DFT results

Crystal	Symmetry	Case	Theory	Remark	Result
La$_{2}$Pt$_{2}$In(100) slab	#127	11.8 Å slab	MS0	doubtful: it includes the strain energy of another functional's geometry	surface energy γ 1.21 J m-2
BeCN$_{2}$	#119	-	WC	doubtful: it includes the strain energy of another functional's geometry	formation enthalpy -0.51 eV/atom
YNi$_{2}$GeP	#107	neutral Ge monovacancy, 25-atom supercell, referenced to the pure elements	PBEsol	-	formation energy E$_{f}$ 2.38 eV
FeCu$_{2}$Al$_{4}$	#139	Si atom occupying an Al lattice site, sublattice concentration 1/20	HSE06	-	density of electronic states g(E) within roughly 0.4 eV on either side of the Fermi level 0.326 states/eV per atom
CrP(100) slab	#109	9.0 Å slab	r²SCAN	doubtful	work function 4.59 eV
Ga$_{4}$Al$_{2}$P$_{3}$Sb$_{3}$	#6	neutral Sb monovacancy (next to 2 Al and 2 Ga), calculated in a cell of 24 atoms	r2SCAN+SOC	-	theoretical E$_{LUMO}$ − E$_{HOMO}$ 0.000 eV
Ti$_{5}$Ru$_{4}$Ga	#123	-	PBEsol	doubtful	density of electronic states g(E) within roughly 0.2 eV on either side of the Fermi level 0.481 states/eV per atom
MgCdS$_{2}$(100) slab	#115	18.3 Å slab	HLE17	-	electron affinity χ 4.51 eV